Computed values

According to r2SCAN+rVV10, an O atom (bonded to C; O-C 1.16 Å; one of 3 alike) of intact adsorbed Ni(CO)4 on bare Cu(111) slab (coverage 1.14 per nm²) has a height h above the top non-H atom of the adsorbate-free slab of 2.8 Å.